Calculated properties

Within ωB97X-D3(BJ), gaseous TiF4(PMe3) (name: tetrafluoro(trimethylphosphine)titanium) is found to have a Ti–F distance (center to ligand) of 1.776 angstrom, a Ti–P distance of 2.643 angstrom, a F-Ti-F bond angle (min.) of 98 deg, a max. bond angle F-Ti-F of 118 deg, a minimum bond angle θ(F–Ti–P) of 82 deg and a maximum F–Ti–P valence angle of 180 deg.
Within HSE06, H interstitial in amorphous In-Ga-Zn-O (In:Ga:Zn = 1:1:2) (162-atom model no. 1) (remark: a learned potential made the glass; the activation energy is too high, to judge by measurements) is found to have a minimax barrier for long-range diffusion starting at the lowest-energy site, charge state +1 of 1.35 eV.
Within LAK on r2SCAN geometries, an In atom (bonded to 5 O; 3.91 Å from the defect) at interstitial H (charge -1; as H on metal; nearest metals Zn at 1.6 Å, Zn at 1.7 Å, Ga at 3.7 Å, In at 3.8 Å and Zn at 3.9 Å) in amorphous InGaZnO4 of low density (4.75 g/cm³) (remark: such values missed their lab check, which had only other elements; a learned potential made the glass; usually not the lowest form at this charge; includes a lasting rearrangement of the glass) is found to have a ¹¹⁵In NQCC (C_Q) of 55 MHz.
Within r2SCAN-D4//ωB97X-D3(BJ), the gas-phase silylation Si(CH3)3(N(CH3)2) + Si2H6 → CH3Si(CH3)2SiH3 + SiH3N(CH3)2 (remark: not checked against measurements) is found to have an enthalpy of the singlet transition state relative to the separated reactants at 298 K of 174.3 kJ/mol.
Within RPBE at r2SCAN's lattice, the Ti_Si-S_C complex in 4H-SiC in P63mc (4H polytype, charge 0, C3v symmetry, atom: the defect's S, with 3 Si and 1 Ti as neighbours) is found to have an Einstein frequency along the stiffest axis (all other atoms fixed) of 402 cm-1.
A Hf atom (bonded to 4 I, and to 2 O of the surface) of intact adsorbed HfI4 on amorphous HfO2 with a surface OH density of 6.7 nm⁻² (coverage = 0.84/nm2) was studied in HSE06 ΔSCF on r2SCAN+rVV10 geometries (remark: not checked against measurements; one small patch, and a learned potential made the glass; less sure for a transition metal in a compound), where its shift in Hf 4f7/2 core ionisation energy relative to hafnium attached to 4 I in HfI4 gas equals -1.88 eV.
gaseous TaI5 (name: tantalum pentaiodide) was studied in CCSD(T)//ωB97X-D3(BJ) (remark: not checked against measurements), where its AIE (cation rearranges) equals 8.17 eV and its adiabatic electron affinity Eea equals 3.08 eV.
Within r2SCAN on r2SCAN+rVV10 geometries, a C atom (in C10H24MoN3; bonded to 3 H and C; one of 6 alike) of reacted Mo(NtBu)2(NMe2)2 (split into C10H24MoN3 (on Mo) and C2H6N (on Mo)) on pristine Mo(110) (coverage = 0.65/nm2) (remark: other products may be lower) is found to have a Bader effective charge of carbon in the ground state of 0.01 e, a final-state partial charge on C from Bader analysis, including the charge of the core hole of -1.11 e, a number of electrons gained by the adsorbate on core-hole formation from Bader analysis, which overestimates the charge transfer of 0.57 and a peak-to-peak variation of the initial-state carbon 1s shift among like atoms of 0.30 eV.
Within scalar-relativistic r2SCAN, a neutral In atom interacting with a neutral I atom in vacuum (lowest-lying electronic state obtained) is found to have an ε_HOMO(R = 1.4 Å) of -3.97 eV, an ε_HOMO(R = 1.5 Å) of -4.14 eV, an ε_HOMO(R = 1.6 Å) of -4.30 eV, an ε_HOMO(R = 1.8 Å) of -4.63 eV, an ε_HOMO(R = 2 Å) of -5.01 eV and an ε_HOMO(R = 2.2 Å) of -5.40 eV.
Within r2SCAN on r2SCAN+rVV10 geometries, a surface W atom (bonded to 10 W, and to 2 C of the adsorbate; 0.1 Å above the adsorbate-free surface's top heavy atom) beside the adsorbed product of the step CoCp(CO)2 → Co(C5H5)(CO)* + CO* on bare W(110) (coverage 0.88 per nm²) (remark: the product may have lower forms) is found to have a Bader effective charge of tungsten in the ground state of 0.46 e and a final-state partial charge on W from Bader analysis, including the charge of the core hole of -0.13 e.
Within r2SCAN, vacancy-mediated Co diffusion in TiAl3 in I4/mmm (Al-site substitutional–vacancy pair, vacancy also on the Al site) is found to have a Bader charge of Co in the lowest-energy configuration of -1.52 e, a m_Co, lowest-energy state of 1.52 Bohr magnetons, a relaxation volume Ω_rel of the lowest-energy state of -7.1 Å3, a shortest Co-Al distance in the lowest-energy state of 2.61 angstrom and a shortest Co-Ti distance in the lowest-energy state of 2.71 angstrom.
Within r2SCAN+rVV10, wurtzite Al0.67Sc0.33N with Gd on 16.7% of the cation sites (stress-free, one quasi-random Al24Sc16Gd8N48 cell, uniform polarization reversal through the layered hexagonal structure) (remark: this method missed its lab check; real films switch at far lower fields) is found to have an intrinsic coercive field for forward switching, from the steepest slope of the energy path of 13.2 MV/cm and an Ec (intrinsic, max. path slope, backward) of 14.0 MV/cm.
Ru(cyclo-CH2CHCHCHCHCH)(C6H6)* → Ru(C6H6)* + cyclo-CH2CHCHCHCHCH* on Ru(10-11) was studied in r2SCAN+rVV10//rev-vdW-DF2 (remark: the same calculation in rev-vdW-DF2 missed its lab check), where its activation barrier relative to the adsorbed reactant equals 0.26 eV.
a substrate-free film with 6 layers of cations cut parallel to (001) from a theta-phase Al2O3 crystal (C2/m) (indexed on a 11.8 × 2.9 × 5.6 Å cell, 2×1 cell, with 1 × (O added as a peroxide) on each face per 34 Å² cell) was studied in r2SCAN+rVV10 (remark: the same calculation in HSE06 missed its lab check; the k-mesh can miss a band edge), where its ionisation potential from the bulk valence band maximum averaged over the two faces equals 7.60 eV.
near-interface Si dangling bond (back bonds: 2 Si, 1 O) in HfO2 on Si(001) (0.6 Å into the Si from interface 2, the lower (001) face of Si against HfO2, total charge 0, reaction: Si-H + H′2 → Si-H′ + HH′) was studied in RPBE (remark: one path at one site in one model; the reactants have a lower arrangement; the same calculation in HSE06 missed its lab check), where its ΔE‡ (forward) equals 1.62 eV.
Within rev-vdW-DF2//r2SCAN+rVV10, the etch step (*N)3Si(NH2) + HF(g) + H2O(g) → (*N)3SiF + H2O(g) + NH3(g) (HF replacing NH2, with H2O as the proton's relay) on non-crystalline Si3N4 with surface concentrations [NH2] = 4.3 nm⁻² and [NH] = 4.3 nm⁻² (initial coordination shell of the reacting Si: 4 N at 1.73, 1.73, 1.79 and 1.79 Å, scissile bond 1.73 Å, supercell area 1.16 nm²) (remark: r2SCAN+rVV10 missed its lab check on barriers; a higher saddle may lie on the way; its edge-sharing tetrahedra may be unusually reactive; one patch of a glass that a learned potential made; one site of one small amorphous model; the saddle covers only a later part of the step; the saddle covers only part of the step; the surface is metastable, as it has a lower form) is found to have a reverse barrier height measured from the adsorbed product state of 1.38 eV.